First-principles data

Calculations on VCuAl2 (P4/mmm) with r2SCAN-L yield a N(E) within ~0.2 eV of E_F of 0.383 states/eV per atom and a ⟨v_F⟩ of 3.908 10⁵ m/s.
With DFT-LDA, we obtain for Mg₃Sc₂Os (P4/mmm) a N(E) within ~0.2 eV of E_F of 0.419 states/eV per atom.
With DFT-LDA, we obtain for Mg₄SnC₂Sb (P6̄m2) a N(E) within ~0.2 eV of E_F of 0.687 states/eV per atom.
Calculations on La2Ir (P-3m1) with rev-vdW-DF2 yield a N(E) within ~0.2 eV of E_F of 0.886 states/eV per atom and a ⟨v_F⟩ of 3.921 10⁵ m/s.
With OFR2, we obtain for SrPb₂Bi (P4/mmm) ((110) biaxial strain, ε = +0.8%) (remark: doubtful) a N(E) within ~0.2 eV of E_F of 0.575 states/eV per atom.
With AM05, we obtain for Mn4Pt3Ni (P4/mmm) a N(E) within ~0.2 eV of E_F of 0.490 states/eV per atom, a spin polarization near the Fermi level of -27.76 % and a maximum spin magnetic moment on a single atom of 3.828 μB.
Calculations on LiBeP (P-6m2) with GGA-PBEsol yield a N(E) within ~0.2 eV of E_F of 0.181 states/eV per atom and a ⟨v_F⟩ of 12.09 10⁵ m/s.
Calculations on hexagonal WC ((112̄0) biaxial strain, ε = -3%) with r2SCAN+SOC yield a N(E) within ~0.2 eV of E_F of 0.135 states/eV per atom, a ΔE vs. the undeformed cell of 56.51 meV/atom and a mean in-plane stress σ_∥ (positive = tensile) of -29.85 GPa.
With TPSS, we obtain for hexagonal PdTe ((0001) biaxial strain, ε = +1%) a N(E) within ~0.2 eV of E_F of 0.526 states/eV per atom, a ⟨v_F⟩ of 5.760 10⁵ m/s, a ΔE vs. the undeformed cell of 2.138 meV/atom and a mean in-plane stress σ_∥ (positive = tensile) of 1.639 GPa.
With DFT-LDA, we obtain for Ir2Al3 (P-3m1) a N(E) within ~0.2 eV of E_F of 0.531 states/eV per atom.
With DFT-LDA, we obtain for dhcp Pd a N(E) within ~0.2 eV of E_F of 2.216 states/eV per atom and a ⟨v_F⟩ of 2.336 10⁵ m/s.
With r2SCAN meta-GGA, we obtain for VCrIr3Ni3 (P-6m2) a N(E) within ~0.2 eV of E_F of 0.905 states/eV per atom and a spin polarization near the Fermi level of 24.91 %.
With HISS, we obtain for Co₂N (Pnnm) ([010], [100] shear strain component = +5.4%) (remark: doubtful: it relaxed to a cell whose proportions differ from the given one's by over 8%) a N(E) within ~0.2 eV of E_F of 0.358 states/eV per atom, a ΔE vs. the undeformed cell of 12.63 meV/atom and a shear stress of 8.585 GPa.
With WC, we obtain for MoAgZn₂ (P4/mmm) a N(E) within ~0.2 eV of E_F of 0.316 states/eV per atom and a ⟨v_F⟩ of 7.455 10⁵ m/s.
Calculations on HfTaZrSi₆ (P2) with r2SCAN meta-GGA yield a N(E) within ~0.2 eV of E_F of 0.251 states/eV per atom.
Calculations on Ga₃BN₃As (P3m1) with HSE06 hybrid DFT yield a N(E) within ~0.2 eV of E_F of 0.116 states/eV per atom.
With r2SCAN meta-GGA, we obtain for ordered Cd₀.₅Mg₀.₅Te (P4/mmm) a N(E) within ~0.2 eV of E_F of 0.275 states/eV per atom and a ⟨v_F⟩ of 3.628 10⁵ m/s.
Calculations on Co₂NiCdN (P4/mmm) with DFT-LDA yield a N(E) within ~0.2 eV of E_F of 1.144 states/eV per atom, a spin polarization near the Fermi level of -43.98 % and a maximum spin magnetic moment on a single atom of 0.873 μB.
With r2SCAN+SOC, we obtain for D019 Ni₃Sn a N(E) within ~0.2 eV of E_F of 0.577 states/eV per atom.
Calculations on Pt₅AlGa (P4/mmm) with r2SCAN meta-GGA yield a N(E) within ~0.2 eV of E_F of 0.677 states/eV per atom.
With PBEsol+D3(BJ), we obtain for Ba2Au3Ge (Pmm2) (remark: doubtful: it relaxed to a cell whose proportions differ from the given one's by over 8%) a N(E) within ~0.2 eV of E_F of 0.467 states/eV per atom.
Calculations on Ni5AuSn2 (Amm2) with GGA-PBEsol yield a N(E) within ~0.2 eV of E_F of 0.602 states/eV per atom, an isotropic shear modulus μ (Hill approximation) of 55.96 GPa, an isotropic Young's modulus in the Voigt–Reuss–Hill (VRH) scheme of 152.1 GPa, a Poisson's ratio (Voigt–Reuss–Hill average) of 0.359, an aggregate compressional wave velocity V_P of 4.753 km/s and a polycrystalline transverse sound velocity of 2.229 km/s.
Calculations on ReGa (P213) with HSEsol yield a N(E) within ~0.2 eV of E_F of 0.604 states/eV per atom.
With HSE06 hybrid DFT, we obtain for AlNiCu (P4mm) a N(E) within ~0.2 eV of E_F of 0.319 states/eV per atom.
With DFT-LDA, we obtain for Hf₂CSn MAX phase a N(E) within ~0.2 eV of E_F of 0.383 states/eV per atom.
Calculations on RaAu₂Br₆ (Immm) with r2SCAN meta-GGA yield a N(E) within ~0.2 eV of E_F of 0.157 states/eV per atom.
With r2SCAN+rVV10, we obtain for WZrTe4 (R3m) a N(E) within ~0.2 eV of E_F of 0.234 states/eV per atom.
With HISS, we obtain for WPd₄ (R3̄m) a N(E) within ~0.2 eV of E_F of 0.687 states/eV per atom.
With HSE06+D3(BJ), we obtain for VSn₂S₃Se₃ (R3) ((0001) biaxial strain, ε = +2.4%) a N(E) within ~0.2 eV of E_F of 0.225 states/eV per atom, a ΔE vs. the undeformed cell of 11.64 meV/atom and a mean in-plane stress σ_∥ (positive = tensile) of 3.499 GPa.
With r2SCAN meta-GGA, we obtain for LiSmS₂ (R3̄m) ([0001], [112̄0] shear strain component = +1.12%) a N(E) within ~0.2 eV of E_F of 0.588 states/eV per atom, a ⟨v_F⟩ of 0.739 10⁵ m/s, a spin polarization near the Fermi level of 100 % and a maximum spin magnetic moment on a single atom of 4.946 μB.
With mBEEF, we obtain for HfPt₃B (Pm3̄m) (keeping the HfRh₃B lattice) a N(E) within ~0.2 eV of E_F of 0.678 states/eV per atom.
With DFT-LDA, we obtain for CuSnSb₂ (Cmmm) a N(E) within ~0.2 eV of E_F of 0.496 states/eV per atom.